compound & symmetry & case & theory & remark & result & experiment \\
\hline
trigonal Mg$_{6}$SeO$_{5}$ & P31m & - & r²SCAN & - & max. Γ phonon freq. (computed cell) 605.4 cm⁻¹; energy relative to the composition-weighted average of MgSe and MgO in their P63mc forms 73.37 meV atom⁻¹ & - \\
monoclinic Y$_{6}$C$_{3}$Se$_{2}$S & C2/m & - & PET-MAD-S 1.6 (machine-learned potential) & - & lowest q = 0 optical phonon frequency ν$_{opt}$ (minus sign if imaginary) 123.2 cm⁻¹ & - \\
trigonal RhRu$_{2}$Sc$_{3}$ & P$\bar{3}$m1 & - & GGA-PBEsol & - & crystal density 7.628 g/cm³; mean nearest-neighbour distance 2.740 Å; cell parameter a 4.487 Å; length of lattice vector c 5.493 Å; average nearest-neighbor distance around Rh (CN = 8) 2.752 Å; average nearest-neighbor distance around Ru (CN = 8) 2.745 Å & - \\
trigonal Al$_{2}$Mg$_{2}$Se$_{5}$ & P$\bar{3}$m1 & - & LDA & - & formation energy from the elements -1.07 eV/atom & - \\
orthorhombic ThCa$_{2}$S$_{4}$ & Cmmm & -3% uniaxial strain parallel to [001] & PET-MAD-S 1.6 (machine-learned potential) & - & ΔE vs. the undeformed cell 8.168 meV atom⁻¹; uniaxial normal stress (compression negative) -3.242 GPa & - \\
rutile GeO$_{2}$ & P4$_{2}$/mnm & +0.8% uniaxial strain parallel to [001] & revPBE0 & - & theoretical minimum direct band gap 4.382 eV & unstrained GeO2 (rutile, P42/mnm): band gap = 4.68 eV \\
Ru2CuAl3 & Cmmm & at 5 GPa & SOGGA & - & electronic DOS in a window of about ±0.2 eV centered on the Fermi energy 0.308 states/eV per atom & - \\
tetragonal AgNi$_{3}$Mn$_{2}$ & P4/mmm & - & PBEsol+SOC & - & electronic DOS in a window of about ±0.2 eV centered on the Fermi energy 0.593 states/eV per atom; largest atomic spin magnetic moment 3.257 μ_B; maximum absolute site-resolved orbital moment m$_{orb}$ 0.044 μ_B & - \\
tetragonal Zn$_{2}$OSe & I$\bar{4}$2d & - & PET-OMat-S (machine-learned potential) & - & bulk modulus K 86 GPa & - \\
tetragonal SnSi$_{2}$ & I4$_{1}$/amd & keeping the GeSi$_{2}$ lattice & WC & - & electronic DOS in a window of about ±0.2 eV centered on the Fermi energy 0.054 states/eV per atom & - \\
Nb3MoW & Cmcm & - & SG4 & - & volume per atom 16.6 Å³ per atom & - \\
rhombohedral Zn$_{3}$Hg$_{2}$Se$_{5}$ & R3m & - & r²SCAN & - & volume per atom 25.3 Å³ per atom & - \\
orthorhombic AgRhIr$_{2}$ & Pmm2 & - & LDA & - & theoretical bandgap 0.00 eV & - \\
BaPdLi2 & R-3m & - & PET-MAD-S 1.6 (machine-learned potential) & without LO-TO splitting & ω$_{max}$(Γ) 392 cm⁻¹ & - \\
tetragonal Ir$_{2}$Nb$_{2}$Ca & I4/mmm & - & GGA-PBEsol & - & formation energy from the elements -0.41 eV/atom & - \\
monoclinic Cd$_{2}$Cs$_{4}$Se$_{3}$S & Cm & - & MACE-MPA-0 (machine-learned potential) & - & speed of sound (shear waves, polycrystal) 1.168 km/s; elastic-constant Debye temperature T$_{D}$ 115.0 K & - \\